Simulation summary

Co1 Ir1 Ti4 (P4/mmm, tetragonal) by PBEsol => Debye temperature derived from elastic moduli 434.0 K
Ag2 In1 Zr1 (P4mm, tetragonal) by PBEsol => Debye temperature derived from elastic moduli 220.7 K